compound	symmetry	case	theory	remark	300 K emission peak width (FWHM) for capture of a VBM hole by the -1 charge state [eV]
Mg3CdTe4	P-43m	Ni_Mg center, an ordered alloy	HSE06 hybrid DFT	this method missed its lab check on levels	0.25